Calculated properties

crystal & system & method & remark & result \\
\hline
β-Si3N4(10-10) with 4.5 NH2 and 4.5 NH per nm² & band of the wag of NH2 bonded to Hf and Si (mixed with the twist of NH2 bonded to Hf and Si; one mode per cell) at the reacting site after the step N-H* + HfCl4 → N-HfCl3* + HCl, 1.3 nm² cell & r2SCAN+rVV10 & such values missed their lab check in r2SCAN+rVV10; the product may have lower forms & harmonic wavenumber 979 cm-1; harmonic wavenumber with D in place of H 772 cm-1 \\
ZnO & lithium–lithium defect pair (Li_i–Li_Zn), charge 0, Cs symmetry, local vibrational mode: the 2nd highest of 8, shared by the defect's Li and Li & HSE06 at r2SCAN's lattice & its lab check passed, but had no case like this; the structure may be metastable in r2SCAN & harmonic wavenumber 654 cm-1 \\